First-principles data

BeZnSeTe (space group P3m1), +1.5% biaxial strain in the (0001) plane, other dimensions held by DFT-PBE -> calculated E_g (direct) 1.203 eV
MoSeTe (space group P-6m2, #187), -3% (0001) biaxial strain by rev-vdW-DF2 -> atomic volume 21.8 A^3/atom